First-principles data

Rb3Ga2As2 [No. 71] was studied in r²SCAN, where its width of the transparency window above the lowest plasmon equals 1.06 eV, its bandwidth of hyperbolic dispersion equals 0.38 eV, its chroma C* equals 3, its lightness L* equals 60, its CIELAB red–green component equals 3 and its b* (yellowness/blueness) equals 0.0.
Within HSE06, Mg2Cd2Te3Se [No. 8] is found to have a computed smallest valence-to-conduction band separation at the same k-point of 2.13 eV.
Within Boltzmann equation in the hybrid HSE06, pyrochlore Sm2Ti2O7 (temperature: 300) is found to have an average fractional linewidth Γ/ω at T = 300 K from the HSE06 phonon BTE of 32.90 %.
Within r²SCAN, Zr6MoZn5 [Cmmm] is found to have an ωp,mid/ωp,max (principal values) of 0.99, a total solar absorptance of a smooth, flat surface of 45 %, a luminous transmittance in daylight (200 nm film) of 0.00 %, a plasmonic FOM (−Re ε/Im ε) at 555 nm of 0.00, a R(555 nm) of 56 % and a reflectance difference between polarizations at 555 nm of 3 points.
LuMn3B2 [P6/mmm] was studied in r²SCAN, where its cell volume per atom equals 11.9 Å^3/atom.
NdCd6(100) surface [No. 123] was studied in r²SCAN, where its specific surface energy equals 0.74 J/m2.
ordered Sc0.25Al0.75N [No. 121] was studied in an independent-particle absorption spectrum (r²SCAN, shifted to HSE06's gap), where its computed absorption onset offset E_onset − Eg equals 0.69 eV, its birefringence at 589 nm equals 0.001 and its optical constant n at 589 nm equals 2.22.
spinel ZnAl2Se4 was studied in r²SCAN, where its lattice thermal conductivity along the a axis at 300 K from the Boltzmann transport equation with r2SCAN equals 8.15 W/mK, its κph(300 K) parallel to b from the Peierls–Boltzmann equation at the r²SCAN level equals 8.15 W/mK, its c-axis lattice thermal conductivity at 300 K from the Boltzmann transport equation with r2SCAN equals 8.15 W/mK, its r2SCAN BTE mean free path Λ50 at 50% thermal conductivity accumulation at 300 K equals 77.2 nm, its lattice contribution to the thermal conductivity at 300 K (directional average, single isotope per element, r2SCAN + BTE) equals 8.33 W/mK and its relative weight of four-phonon processes in the scattering of heat-conducting phonons at 300 K (r2SCAN Boltzmann transport) equals 5.2 %.